Calculated properties

Crystal, Space group, Functional, Result
Na2CaBiH, P4/mmm, r²SCAN, average Bader charge of Na 0.80 e; average Bader charge of Ca 1.38 e; average Bader charge of Bi -2.13 e; average Bader charge of H -0.85 e
Au2Ga, P2_1/m, r²SCAN, average Bader charge of Au -0.40 e; average Bader charge of Ga 0.80 e
YZrRu2, P4/mmm, r²SCAN, average Bader charge of Y 1.52 e; average Bader charge of Zr 1.54 e; average Bader charge of Ru -1.53 e
YPd4Ge12, Im-3, r²SCAN, average Bader charge of Y 1.78 e; average Bader charge of Pd -0.67 e; average Bader charge of Ge 0.08 e
La3CuAl3, C2/m, r²SCAN, average Bader charge of La 1.05 e; average Bader charge of Cu -1.30 e; average Bader charge of Al -0.62 e
Mg3Au2Al, Ibam, r²SCAN, average Bader charge of Mg 1.54 e; average Bader charge of Au -3.05 e; average Bader charge of Al 1.47 e
MgNiRh2B, P4/mmm, r²SCAN, average Bader charge of Mg 1.62 e; average Bader charge of Ni -0.09 e; average Bader charge of Rh -0.70 e; average Bader charge of B -0.13 e
C20H14SSe, P-1, r²SCAN+rVV10, average Bader charge of C -0.04 e; average Bader charge of H 0.04 e; average Bader charge of Se 0.21 e; average Bader charge of S -0.12 e
AgGa2O2(AsO4), C2/c, r²SCAN, average Bader charge of Ag 0.72 e; average Bader charge of Ga 2.01 e; average Bader charge of As 2.86 e; average Bader charge of O -1.27 e
AcMn3Ga4O12, Im-3, r²SCAN+U, average Bader charge of Mn 1.82 e; average Bader charge of Ga 2.00 e; average Bader charge of Ac 2.27 e; average Bader charge of O -1.31 e
LiV2O6H, C2/c, r²SCAN, average Bader charge of Li 0.92 e; average Bader charge of V 2.30 e; average Bader charge of O -1.03 e; average Bader charge of H 0.66 e
CsYHgF6, Imma, r²SCAN, average Bader charge of Cs 0.95 e; average Bader charge of Y 2.38 e; average Bader charge of Hg 1.34 e; average Bader charge of F -0.78 e
TlSn2(PO4)3, R-3c, r²SCAN, average Bader charge of Tl 0.87 e; average Bader charge of Sn 2.80 e; average Bader charge of P 3.92 e; average Bader charge of O -1.52 e
Fr3Na(O2)4, I-42m, r²SCAN, average Bader charge of Fr 0.90 e; average Bader charge of Na 0.90 e; average Bader charge of O -0.45 e
LaMgB12, P4/mmm, r²SCAN, average Bader charge of La 1.77 e; average Bader charge of Mg 1.78 e; average Bader charge of B -0.30 e
Sr3Cr2O8, P-1, r²SCAN+U, average Bader charge of Sr 1.66 e; average Bader charge of Cr 2.08 e; average Bader charge of O -1.14 e